Calculated properties

Calculations on Ga2InAs2Sb(11-20) (space group P3m1) (4.3 Å thin film) with LDA yield an electron affinity of 4.00 eV.

With LDA, we obtain for a (11-20) slab of lithium antimonide (Li3Sb) (space group P6_3/mmc) (9.1 Å thin film) an electron affinity of 3.49 eV. Experiment gives Li3Sb (hexagonal, P63/mmc) an electron affinity of 2.9 eV (n-type).